Simulation summary

optB88-vdW//r²SCAN+rVV10 predicts that the reaction [C6H6N]* + SiH3(NSi2H6) → NSi2H6* + [C6H6N]SiH3 at a full inhibitor layer of aniline (bound by aniline → C6H6N* + ½ H2; 5.4 per nm²), less one molecule per cell, on bare copper(111) (cell footprint 1.48 nm²) (remark: not checked against measurements; other bonds change too; the by-product is still bonded) has an energy of the intermediate complex still containing the by-product with respect to the isolated reactants of 0.11 eV.
rev-vdW-DF2//r²SCAN+rVV10 predicts that the reaction HfCl4 → HfCl3* + Cl* at a full inhibitor layer of (dimethylamino)trimethylsilane (bound by SiMe3(NMe2) + H* → SiC3H9* + C2H7N; 2.8 per nm²), less one molecule per cell, on hydroxylated wurtzite ZnO(0001), with 5.6 bridging OH per nm² (1.44 nm² cell) (remark: not checked against measurements; the polar slab has an unscreened field) has an apparent activation energy relative to the separated reactants of -2.70 eV, a transition-state energy relative to the adsorbed state of 0.46 eV and a reaction energy from the separated reactants to the adsorbed products of -2.82 eV.
r²SCAN+rVV10 predicts that the reaction Ru(EtCp)2 → C14H17Ru* + H* (by C-H scission; Ru(EtCp)2 = bis(ethylcyclopentadienyl)ruthenium) at a full inhibitor layer of FC6H4NH2 (bound by FC6H4NH2 → C6H5NF* + ½ H2; 2.5 per nm²) on bare ruthenium(0001) (cell footprint 1.57 nm²) (remark: not checked against measurements) has an apparent activation energy relative to the separated reactants of 0.48 eV, a transition-state energy relative to the adsorbed state of 1.37 eV, a ΔETS, inhibited minus uninhibited surface, each at its best site of 2.77 eV and a reaction energy from the separated reactants to the adsorbed products of -0.46 eV.
transition-state theory on ωB97M-V//r²SCAN+rVV10 predicts that the reaction [C8H17O3P]H* + Ru(EtCp)2 → [C8H17O3P]Ru(EtCp)* + EtCpH (Ru(EtCp)2 = bis(ethylcyclopentadienyl)ruthenium) at a full inhibitor layer of octylphosphonic acid (bound by OctPO3H2 + OH* → PC8H18O3* + H2O; 4.1 per nm²) on amorphous SiO2 with 4.1 OH per nm² (1.45 nm² cell, gas at 10 Pa) (remark: not checked against measurements; from a constrained structure, not a true saddle; one patch of a glass that a learned potential made; the slab has a lower form; with estimated vibrations) has an activation energy of the reaction from the adsorbed state, from the local Arrhenius slope at 250 °C of 5.80 eV, a log10(k/s⁻¹) from the adsorbed state at 250 °C of -44.8 and a log10 of the reaction probability at 250 °C of -57.2.
rev-vdW-DF2//r²SCAN+rVV10 gives the reaction O-H* + HfCpCl3 → O-HfCl3* + CpH (HfCpCl3 = trichloro(cyclopentadienyl)hafnium) on Ru(0001) surface covered by disordered RuO2 with 3.8 OH/nm² (Ru native-oxide model) (cell footprint 1.57 nm²) (remark: r2SCAN+rVV10 missed its lab check on barriers; a structure isn't fully relaxed; its electronic state is in doubt; one patch of a glass that a learned potential made) an apparent activation energy relative to the separated reactants of -0.55 eV.
r²SCAN+rVV10 gives bis(ethylcyclopentadienyl)ruthenium adsorbed on a full inhibitor layer of (dimethylamino)trimethylsilane (bound by SiMe3(NMe2) + H* → SiC3H9* + C2H7N; 2.7 per nm²), less one molecule per cell, on a-MoO3 surface (4.1 OH nm⁻²) representing the native oxide of molybdenum (cell footprint 1.46 nm²) (remark: not checked against measurements; one patch of a glass that a learned potential made) a molecular adsorption energy (negative if bound) of -1.12 eV.
transition-state theory on r²SCAN+rVV10 predicts that bis(ethylcyclopentadienyl)ruthenium adsorbed on a full inhibitor layer of pinacolborane (bound by HBpin + H* → BC6H12O2* + H2; 1.7 per nm²), less one molecule per cell, on a-Si3N4 surface bearing 4.3 NH2 groups and 4.3 NH groups per nm² (supercell area 1.16 nm², p_gas = 10 Pa) (remark: not checked against measurements; one patch of a glass that a learned potential made; the slab has a lower form; with estimated vibrations) has a log10 θeq of the intact molecule at 250 °C, neglecting reactions of -4.4.
r²SCAN+rVV10 predicts that the reaction N-H* + Hf(NMe2)4 → N-Hf(NMe2)3* + HNMe2 (Hf(NMe2)4 = tetrakis(dimethylamido)hafnium) on θ-TaN(0001) with every next-layer N site taken by NH (cell footprint 0.89 nm²) (remark: its electronic state is in doubt) has a length of the Hf-N bond created by the reaction, measured in the product of 2.19 Å.